Calculated properties

Formula, Case, Functional, Remark, "ΔQ relative to Zr self-diffusion (ΔE_m − E_b, vacancy mechanism, E_b > 0 for attraction) [eV]"
substitutional ruthenium on an zirconium site in a-Ru50Zr50, "sample mean, one value per site", DFT-r2SCAN, this method missed its lab check; a learned potential made the glass; only 1 site gave a value; sites were chosen for an easy hop of the host's atom, 0.44
Ru on Zr's site in amorphous Zr41Si11N48, mean over sites, RPBE on r²SCAN geometries, not checked against measurements; a learned potential made the glass; some hops don't start from their lowest state; some hops end in hardly any well; some hops differ from the host atom's; sites were chosen for an easy hop of the host's atom, -0.60
substitutional molybdenum on an zirconium site in a-Ni50Zr50, "sample mean, one value per site", PBEsol on r²SCAN geometries, the same calculation in r2SCAN missed its lab check; a learned potential made the glass; only 1 site gave a value; sites were chosen for an easy hop of the host's atom, 0.87
substitutional aluminum on an zirconium site in a-Zr61Ni39, "sample mean, one value per site", PBEsol on r²SCAN geometries, the same calculation in r2SCAN missed its lab check; a learned potential made the glass; only 1 site gave a value; sites were chosen for an easy hop of the host's atom, 0.63
substitutional gold on an zirconium site in a-Ni50Zr50, "sample mean, one value per site", RPBE on r²SCAN geometries, the same calculation in r2SCAN missed its lab check; a learned potential made the glass; only 1 site gave a value; sites were chosen for an easy hop of the host's atom, 0.47
substitutional iridium on an zirconium site in a-Ni50Zr50, "sample mean, one value per site", RPBE on r²SCAN geometries, the same calculation in r2SCAN missed its lab check; a learned potential made the glass; some hops differ from the host atom's; only 1 site gave a value; sites were chosen for an easy hop of the host's atom, 0.85
substitutional antimony on an zirconium site in a-Zr61Ni39, "sample mean, one value per site", PBEsol on r²SCAN geometries, the same calculation in r2SCAN missed its lab check; a learned potential made the glass; only 1 site gave a value; sites were chosen for an easy hop of the host's atom, 0.21